{"formula": "In-site Sn with added F close to the a-HfO2/a-In2O3 interface", "case": "6.6 angstroms inside the In2O3 (amorphous) from interface 1", "xc": "r²SCAN", "remark": "one site in one model; the passivant doesn't stay bonded at the defect; includes a wider rearrangement of the stack; not checked against measurements", "binding energy versus interstitial F 5.8 Å into amorphous In2O3, positive if bound, p-type limit with EF at the a-In2O3 VBM [eV]": 1.19, "Eb(F) referenced to F interstitial 5.8 Å inside a-In2O3, bound > 0, EF = midgap of a-In2O3 [eV]": 0.07}
{"formula": "a shorted capacitor of polar (Pca21) Hf0.5Zr0.5O2 (001) between W(110) electrodes", "case": "8 cation planes thick, ordered alloy, at +2% biaxial strain, bcc W strained to fit the film, abrupt single-domain model, polarization counted from cubic fluorite", "xc": "r2SCAN+rVV10", "remark": "this method missed its lab check; includes any change in the interface's bonding", "ferroelectric modulation of the electron barrier height (polarisation away from minus towards the electrode) [eV]": -0.63, "screening length λ_eff [Å]": -0.050}